r²SCAN with HSE06 band edges run on La5O2NS4 (C2/m), Zr on La's site, site 4i at 0.08 0 0.59 finished: unpaired electron count at charge +1 = 0.00, unpaired electron count at charge 0 = 1